compound & space group & case & method & calculated direct band gap [eV] & experiment \\
\hline
36H-carborundum & - & - & B1WC & 3.975 & SiC (3C, F-43m): smallest direct gap 6.0 eV (298 K) \\
C8H6Se2 & P2_1/c & constrained to the C8H6S2 lattice & PBEsol+D3(BJ) & 2.495 & - \\
ordered Sr0.5Ca0.5O & P-3m1 & - & DSH & 6.261 & - \\
AlIn2PAs2 & P3m1 & P = 3 GPa & HSE & 1.409 & - \\
AsSe (arsenic monoselenide) & P2_1/c & - & HSE06+D3(BJ) & 2.169 & - \\
CsRbLi2SnO4 & P-1 & - & M08-SO & 6.938 & - \\
C2H7NS & Cc & at 3 GPa & HSEsol & 5.151 & - \\
Pb3CdS4 & P-43m & - & LDA (VWN) & 1.172 & - \\